Calculated properties

- Cd4ZnTe5 (No. 160): DFT (PBEsol) (remark: without LO-TO splitting) highest zone-center phonon 213 cm⁻¹
- InAlP2 (No. 115), -0.8% biaxial strain parallel to (001): PW91 (remark: without LO-TO splitting) highest zone-center phonon 412 cm⁻¹
- SnSiO4 (Cmmm), +4.5% shear strain between [001] and [010]: DFT (r2SCAN) (remark: without LO-TO splitting) highest zone-center phonon 859 cm⁻¹
- TaZrCN (No. 156): PET-OMat-S (machine-learned potential) (remark: without LO-TO splitting) highest zone-center phonon 599 cm⁻¹